{"formula": "cubic ZrAl₃", "xc": "DFT (PBEsol)", "ρ_calc [g cm⁻³]": 4.245, "average nearest-neighbour interatomic distance [Å]": 2.877, "lattice parameter a [Å]": 4.069, "mean bond length between the Al site and its 12 nearest neighbours [Å]": 2.877, "experimental value": "a = 4.073 Å (L1_2, metastable cubic phase); ZrAl3 (tetragonal, I4/mmm): density 4.1 g/cm³"}
{"formula": "CaSn₃Se₄", "sg": "Pm3̄m", "xc": "DFT (PBEsol)", "ρ_calc [g cm⁻³]": 5.661, "average nearest-neighbour interatomic distance [Å]": 2.967, "lattice parameter a [Å]": 5.933, "average distance between Sn and its 6 nearest neighbours [Å]": 2.967, "average distance between Ca and its 6 nearest neighbours [Å]": 2.967}
{"formula": "ordered GaSb₀.₇₅P₀.₂₅", "sg": "P4̄3m", "xc": "hybrid DFT (HSE06)", "ρ_calc [g cm⁻³]": 5.271, "average nearest-neighbour interatomic distance [Å]": 2.515, "lattice parameter a [Å]": 5.969, "average distance between P and its 4 nearest neighbours [Å]": 2.444, "average distance between Sb and its 4 nearest neighbours [Å]": 2.635}
{"formula": "Sr₃MgAg₂", "sg": "P4/mmm", "xc": "DFT (r2SCAN)", "ρ_calc [g cm⁻³]": 4.353, "average nearest-neighbour interatomic distance [Å]": 3.417, "lattice parameter a [Å]": 3.907, "unit-cell parameter c [Å]": 12.57, "average distance from the Sr site to the atoms in its nearest-neighbour shell [Å]": 3.599}
{"formula": "Sc₂AlN₃", "sg": "C2/m", "xc": "DFT (PBEsol)", "ρ_calc [g cm⁻³]": 4.282, "average nearest-neighbour interatomic distance [Å]": 2.116, "lattice parameter a [Å]": 10.20, "b [Å]": 3.080, "unit-cell parameter c [Å]": 8.679, "β angle of the conventional unit cell [°]": 115.3}
{"formula": "ordered CsNa₁.₅Li₀.₅Sb₀.₅As₀.₅", "sg": "Pm", "xc": "hybrid DFT (HSE06)", "ρ_calc [g cm⁻³]": 3.198, "average nearest-neighbour interatomic distance [Å]": 3.130, "lattice parameter a [Å]": 7.374, "b [Å]": 5.128, "unit-cell parameter c [Å]": 7.395, "β angle of the conventional unit cell [°]": 90.94}
{"formula": "Mg₂OS", "sg": "Cm", "xc": "DFT (r2SCAN)", "ρ_calc [g cm⁻³]": 2.495, "average nearest-neighbour interatomic distance [Å]": 2.093, "lattice parameter a [Å]": 11.97, "b [Å]": 3.626, "unit-cell parameter c [Å]": 6.124, "β angle of the conventional unit cell [°]": 104.6}
{"formula": "Zr₂RhNiCu₂Al₂", "sg": "P4̄m2", "xc": "DFT (r2SCAN)", "ρ_calc [g cm⁻³]": 7.292, "average nearest-neighbour interatomic distance [Å]": 2.671, "lattice parameter a [Å]": 4.388, "unit-cell parameter c [Å]": 6.211, "mean bond length between the Zr site and its 14 nearest neighbours [Å]": 2.866}
{"formula": "K₂HgSiSSe₃", "sg": "Cm", "xc": "hybrid DFT (HSE06)", "ρ_calc [g cm⁻³]": 4.157, "average nearest-neighbour interatomic distance [Å]": 2.518, "lattice parameter a [Å]": 7.948, "b [Å]": 8.200, "unit-cell parameter c [Å]": 7.355, "β angle of the conventional unit cell [°]": 106.3}
{"formula": "InGa₄BAs₆", "sg": "P3m1", "xc": "DFT (r2SCAN)", "ρ_calc [g cm⁻³]": 5.328, "average nearest-neighbour interatomic distance [Å]": 2.379, "lattice parameter a [Å]": 3.964, "unit-cell parameter c [Å]": 19.56, "average distance from the As site to the atoms in its nearest-neighbour shell [Å]": 2.436}
{"formula": "CoAg₃C₆As₆", "sg": "P3̄1m", "xc": "DFT (r2SCAN)", "ρ_calc [g cm⁻³]": 3.929, "average nearest-neighbour interatomic distance [Å]": 1.855, "unit-cell parameter c [Å]": 8.149, "average distance from the As site to the atoms in its nearest-neighbour shell [Å]": 1.699}
{"formula": "CdSrMgMoO6", "sg": "F-43m", "xc": "DFT (r2SCAN)", "ρ_calc [g cm⁻³]": 5.781, "average nearest-neighbour interatomic distance [Å]": 2.086, "lattice parameter a [Å]": 7.820, "mean bond length between the Cd site and its 12 nearest neighbours [Å]": 2.765}
{"formula": "Rb₃TeH", "sg": "Pm3̄m", "xc": "DFT (r2SCAN)", "ρ_calc [g cm⁻³]": 3.631, "average nearest-neighbour interatomic distance [Å]": 3.035, "lattice parameter a [Å]": 5.605, "mean bond length between the Rb site and its 2 nearest neighbours [Å]": 2.802}
{"formula": "MgCdNb₂S₇", "sg": "C2", "xc": "hybrid DFT (HSE06)", "ρ_calc [g cm⁻³]": 3.239, "average nearest-neighbour interatomic distance [Å]": 2.346, "lattice parameter a [Å]": 7.767, "b [Å]": 11.35, "unit-cell parameter c [Å]": 6.415, "β angle of the conventional unit cell [°]": 97.57}
{"formula": "ordered SrLaAgSe₂.₅S₀.₅", "sg": "C2/m", "xc": "DFT (r2SCAN)", "ρ_calc [g cm⁻³]": 5.476, "average nearest-neighbour interatomic distance [Å]": 2.850, "lattice parameter a [Å]": 18.76, "b [Å]": 4.225, "unit-cell parameter c [Å]": 8.638, "β angle of the conventional unit cell [°]": 103.9}
{"formula": "ordered Sr₁.₅Ca₀.₅SnO₄", "sg": "Pm", "xc": "DFT (r2SCAN)", "ρ_calc [g cm⁻³]": 5.516, "average nearest-neighbour interatomic distance [Å]": 2.190, "lattice parameter a [Å]": 6.007, "b [Å]": 3.341, "unit-cell parameter c [Å]": 10.02, "β angle of the conventional unit cell [°]": 90.35}